Simulation summary

1. Zn2SnSiO6 in R3, +2% biaxial strain in the (0001) plane: PBE hole effective mass m_h* harmonically averaged over directions 2.708 mₑ, strain energy E_s 9.553 meV/atom, average in-plane normal stress (+ tensile, − compressive) 7.330 GPa
2. Sn2S3Se, sheet: r2SCAN hole effective mass m_h* harmonically averaged over directions 0.480 mₑ
3. PbCdTe2 in I4/mcm: PBE (remark: doubtful: the gap is so narrow that the bands may be inverted) hole effective mass m_h* harmonically averaged over directions 1.008 mₑ
4. Zn2SSe in R3m: rSCAN hole effective mass m_h* harmonically averaged over directions 0.331 mₑ
5. Ba3Ti2SnO9 in Cmmm, -1.2% uniaxial strain along [100]: r2SCAN (remark: doubtful) hole effective mass m_h* harmonically averaged over directions 1.201 mₑ
6. LaAlO3 in R-3: WC (remark: doubtful) hole effective mass m_h* harmonically averaged over directions 1.849 mₑ
7. magnesium hafnate in Pnma: PBEsol hole effective mass m_h* harmonically averaged over directions 0.805 mₑ
8. proustite (silver thioarsenite), -3% uniaxial strain parallel to [0001]: LDA hole effective mass m_h* harmonically averaged over directions 0.454 mₑ
9. NbFeP in F-43m: r2SCAN hole effective mass m_h* harmonically averaged over directions 0.869 mₑ, Hill shear modulus 116.1 GPa, Hill-averaged Young's modulus 297.0 GPa, elastic tensor component C11 383.7 GPa, elastic tensor component C12 144.3 GPa
10. K2MgHfO4 in C2/m: GLLB-SC (remark: doubtful) hole effective mass m_h* harmonically averaged over directions 2.934 mₑ
11. Na3V6N11 in P4bm, at 4 GPa: PBEsol hole effective mass m_h* harmonically averaged over directions 1.523 mₑ
12. Tl6SiGeF14 in Cmmm, at 3 GPa: PBEsol hole effective mass m_h* harmonically averaged over directions 1.058 mₑ
13. Li2ZrSO6 in R3: r2SCAN (remark: doubtful) hole effective mass m_h* harmonically averaged over directions 2.469 mₑ
14. Ge2SSe, sheet: r²SCAN+rVV10 (remark: doubtful: it relaxed to a cell whose proportions differ from the given one's by over 8%) hole effective mass m_h* harmonically averaged over directions 0.463 mₑ, average in-plane Young's modulus Y_2D 27.66 N/m
15. In4Se3S in P3m1: rev-vdW-DF2 (remark: doubtful: the gap is so narrow that the bands may be inverted) hole effective mass m_h* harmonically averaged over directions 0.091 mₑ
16. K2Na2OI2 in I4/mmm: r2SCAN (remark: doubtful) hole effective mass m_h* harmonically averaged over directions 1.610 mₑ
17. YGa2AlN4 in Pm: rVV10 hole effective mass m_h* harmonically averaged over directions 1.813 mₑ
18. KAg2PS4 in I-42m, at 2 GPa: PBEsol hole effective mass m_h* harmonically averaged over directions 0.460 mₑ
19. Pb2MgF6 in P-3m1: PBE hole effective mass m_h* harmonically averaged over directions 5.095 mₑ
20. ScGaN2 in P3m1: r2SCAN hole effective mass m_h* harmonically averaged over directions 2.528 mₑ
21. hafnium oxide, 2D form: PBEsol+SOC hole effective mass m_h* harmonically averaged over directions 2.309 mₑ
22. SnSi3O8 in P-4: LDA (remark: doubtful) hole effective mass m_h* harmonically averaged over directions 4.948 mₑ
23. WMoO4 in Cm: PBE+D3(BJ) hole effective mass m_h* harmonically averaged over directions 0.475 mₑ
24. gallium oxide in P3_121: vdW-DF-C09 (remark: doubtful) hole effective mass m_h* harmonically averaged over directions 2.576 mₑ
25. Hf3GeO8 in Pmm2, at 12 GPa: PBE (remark: doubtful) hole effective mass m_h* harmonically averaged over directions 1.554 mₑ
26. AlB3N2P2 in P-6m2: rev-vdW-DF2 hole effective mass m_h* harmonically averaged over directions 0.211 mₑ
27. InGaS2 in P-6m2, -2.25% strain along the [1-100] axis, no transverse cell relaxation: PBE+D3(BJ) hole effective mass m_h* harmonically averaged over directions 0.364 mₑ, strain energy E_s 3.862 meV/atom, uniaxial stress (tension positive) -2.104 GPa
28. Sn3GeS4Se4 in P-3m1: GLLB-SC hole effective mass m_h* harmonically averaged over directions 0.556 mₑ
29. strontiofluorite (strontium fluoride): PBEsol hole effective mass m_h* harmonically averaged over directions 2.101 mₑ
30. MgZn4O5 in R3m, under biaxial strain of -1.5% in the (0001) plane: PBE hole effective mass m_h* harmonically averaged over directions 0.574 mₑ, strain energy E_s 4.458 meV/atom, average in-plane normal stress (+ tensile, − compressive) -3.671 GPa
31. Ge2ZrTiO6 in I4mm: PBE hole effective mass m_h* harmonically averaged over directions 0.710 mₑ
32. lithium niobate in Pna2_1, under biaxial strain of -1.2% in the (001) plane: PBEsol (remark: doubtful) hole effective mass m_h* harmonically averaged over directions 3.106 mₑ